Task: estimate the transition-state theory on rev-vdW-DF2//r2SCAN+rVV10 (no better than guessing on published processes) result for the initial uptake of RuO4 after the inhibitor butyl(dimethylamino)dimethylsilane (100 Pa; a layer with a one-molecule gap in each cell wherever it stays) on clean Ru(0001) surface versus an a-SiO$_{2}$ surface with 4.1 OH groups per nm² (precursor pressure of 10 Pa) (remark: this method missed its lab check on sticking probabilities; first steps on ideal surfaces, not a film's selectivity; one patch of a glass that a learned potential made; the limits are for a further step that takes 1 s or no time; the slab has a lower form; this approach missed its lab check on selectivity; uptake on Ru(0001) may be too high; uptake on SiO2 may be too high).
Answer: lower bound on log10 of the ratio of uptake rates, Ru(0001) to SiO$_{2}$, at 350 °C 8.5 and upper bound for the uptake rate on Ru(0001) relative to that on SiO$_{2}$, as log10, at 350 °C 10.5